Calculated properties

| crystal | space group | theory | remark | magnetic moment [Bohr magnetons per atom] |
|---|---|---|---|---|
| tetragonal strontium titanium oxide | - | HSE | - | 0.00 |
| BaHf2N3 | P-3m1 | r²SCAN | - | 0.00 |
| BiMo2O7(O3) | P21/m | r2SCAN+rVV10 | the magnetic order is undecided | 0.08 |
| BaNiP2O7 | P-1 | r2SCAN+U | - | 0.00 |
| InSe8Ta4 | R3m | r²SCAN | the magnetic order is undecided | 0.08 |
| ClCrO4Sc | C2/m | r²SCAN | - | 0.00 |
| Hf2In2N | P-3m1 | r2SCAN+rVV10 | - | 0.00 |
| CuInO4Sr2 | P2_1/c | r²SCAN | - | 0.00 |
| C5ScV5 | P2/m | r²SCAN | - | 0.00 |
| Cu18Ga7HfIn9MnO36 | P3m1 | r²SCAN | the magnetic order is undecided | 0.07 |
| NaNi8Si2Sr5Zn2 | P-3m1 | r2SCAN+rVV10 | - | 0.00 |
| CsLiO | Pnma | HSE | - | 0.00 |